First-principles data

baddeleyite-type HfO2, (Lu_Hf–C_O) defect complex, charge +2, spin 1/2, on the O site with 3 Hf at a mean 2.08 Å, about C1 symmetry, nucleus: Hf with 7 O at 2.08 to 2.20 Å, 2.91 Å from the atom with the most spin by DD-PBE0 on HSE06 geometries (remark: the isotropic part lacks core polarization) → A_iso(¹⁷⁷Hf) 19.9 MHz, ¹⁷⁷Hf anisotropic hyperfine parameter b (A∥ = a + 2b) 2.13 MHz
SiO2 (amorphous, surface OH: 4.1 nm⁻²), band of the bend of OH bonded to Si (mixed with the motion of the slab's own bonds; the 3rd highest in wavenumber of 3 such; one mode per cell) at the reacting site before the step O-H* + O-Hf(OH)3* → (O)2Hf(OH)2* + H2O (earlier: HfCl4 binds at O-H and loses Cl as HCl, then H2O replaces the grafted group's Cl with OH, releasing HCl (three times)), computational cell 1.5 nm² in area by r2SCAN+rVV10 (remark: such values missed their lab check in r2SCAN+rVV10; one small patch, and a learned potential made the glass) → harmonic frequency 851 cm-1